wurtzite AlN [#186], neutral V$_{\mathrm{N}}$ center, 48-atom cell, N-rich / MACE-MPA-0+D3(BJ) (machine-learned potential) / defect formation energy: 5.62 eV
MgCoO$_2$ [#31], neutral V$_{\mathrm{Co}}$ center, 32-atom cell, from the pure elements / PBE (remark: not the ground state; doubtful) / defect formation energy: 0.38 eV
NaBaBi [#157], neutral Na$_{\mathrm{i}}$ center, 27-atom cell, from the pure elements / PBEsol (remark: doubtful) / defect formation energy: 1.31 eV
MnGa$_4$ [#229], neutral Ga$_{\mathrm{Mn}}$ center, 30-atom cell, Mn-rich / PBE / defect formation energy: 3.84 eV
SnSi4C5 [R3m], neutral C vacancy (site 5 of 5), 40-atom cell, from the pure elements / PBEsol / defect formation energy: 3.36 eV
SnGeSi$_4$ [#4], neutral V$_{\mathrm{Si}}$ center (next to 2 Ge and 2 Sn), 24-atom cell, from the pure elements / SevenNet-0 (machine-learned potential) / defect formation energy: 0.77 eV
InGaSSe [#156], neutral V$_{\mathrm{In}}$ center (next to 1 In and 3 S), 48-atom cell, from the pure elements / LDA (remark: doubtful: it includes the strain energy of another functional's geometry) / defect formation energy: 2.66 eV
Hf2ZrTiO8 [Cmmm], neutral Ti-on-Hf antisite, 24-atom cell, from the pure elements / MACE-MPA-0 (machine-learned potential) / defect formation energy: 1.81 eV
ordered W$_{0.5}$Mo$_{0.5}$S$_2$ [#187], neutral V$_{\mathrm{Mo}}$ center, 24-atom cell, from the pure elements / rev-vdW-DF2 / defect formation energy: 6.73 eV
ZrMoTe8 [P422], neutral Mo vacancy, 40-atom cell, from the pure elements / PET-OMat-S (machine-learned potential) / defect formation energy: 1.60 eV
m-ZrO$_2$, neutral Li$_{\mathrm{i}}$ center, 24-atom cell, Zr-rich / PBEsol / defect formation energy: 0.77 eV
InGaAlAs$_3$ [#1], neutral In$_{\mathrm{Ga}}$ center (site 2 of 2), 24-atom cell, from the pure elements / SevenNet-0 (machine-learned potential) / defect formation energy: 0.30 eV
Mg2GeSiO6 [R3], neutral Ge vacancy, 40-atom cell, from the pure elements / MACE-MPA-0 (machine-learned potential) / defect formation energy: 10.57 eV
WMoS$_2$Se$_2$ [#156], neutral V$_{\mathrm{S}}$ center (site 2 of 4), 36-atom cell, from the pure elements / PET-OMat-S+D3(BJ) (machine-learned potential) / defect formation energy: 3.44 eV
θ-Al$_2$Cu, neutral H$_{\mathrm{i}}$ center, 24-atom cell, Al-rich / SevenNet-l3i5 (machine-learned potential) / defect formation energy: 0.73 eV
Pb5Se3Te2 [C2/m], neutral Pb-on-Te antisite, 30-atom cell, from the pure elements / PBEsol / defect formation energy: 2.25 eV
ordered MnS$_{0.5}$Se$_{0.5}$ [#166], neutral V$_{\mathrm{S}}$ center, 28-atom cell, from the pure elements / PBEsol / defect formation energy: 3.33 eV
ordered Sc$_{0.5}$In$_{0.5}$N [#38], neutral V$_{\mathrm{In}}$ center (site 3 of 3), 24-atom cell, from the pure elements / WC (remark: doubtful: it includes the strain energy of another functional's geometry) / defect formation energy: 4.66 eV
ilmenite-type ZnGeO$_3$, neutral Zn$_{\mathrm{Ge}}$ center, 40-atom cell, from the pure elements / PBEsol / defect formation energy: 4.33 eV
RbLaAu$_4$O$_8$ [#82], neutral Au$_{\mathrm{i}}$ center, 28-atom cell, from the pure elements / LDA (remark: doubtful: it includes the strain energy of another functional's geometry) / defect formation energy: 3.86 eV
ordered Sn$_{0.125}$Ge$_{0.125}$Si$_{0.75}$ [#111], neutral Sn$_{\mathrm{Si}}$ center (next to 1 Ge, 2 Si and 1 Sn), 32-atom cell, from the pure elements / PET-MAD-S 1.6 (machine-learned potential) / defect formation energy: 0.40 eV
Mg$_2$ZnO$_3$ [#164], neutral V$_{\mathrm{O}}$ center (next to 3 Mg and 3 Zn), 24-atom cell, from the pure elements / WC (remark: doubtful: it includes the strain energy of another functional's geometry) / defect formation energy: 5.63 eV
Ga$_4$PN$_3$ [#215], neutral N$_{\mathrm{P}}$ center, 64-atom cell, from the pure elements / r2SCAN+D3(BJ) / defect formation energy: -1.70 eV
CdHg3Te4 [Pmm2], neutral Hg vacancy (site 2 of 4), 32-atom cell, from the pure elements / PBEsol / defect formation energy: 1.63 eV